hybrid DFT (HSE06) run on Sr3Ga3Ge2TaO14 (P321), +1% biaxial strain in the (0001) plane finished: calculated lowest direct bandgap = 5.400 eV, ΔE vs. the undeformed cell = 1.355 meV/atom, average of the two in-plane principal stresses (tension taken as positive) = 1.566 GPa
HSE12 run on Cd₄Hg₂SeTe₅ (Cm, monoclinic) finished: calculated lowest direct bandgap = 1.095 eV